Formula; Symmetry; Theory; Remark; Result
Ba4Si2O(010) slab; #11; RPBE; -; adsorption energy of whole N2 in RPBE -0.51 eV
Bi12FeTa3O28; P1; r²SCAN; the magnetic order is undecided; "largest atomic moment 2.29 μB; magnetisation 0.05 T; lead of parallel spins over the best other order -1 meV per magnetic atom"
YMg2Au3(10-14) slab; #164; r²SCAN; -; work function 3.67 eV
Pd2ThO4; #88; r²SCAN; -; formation energy -2.07 eV per atom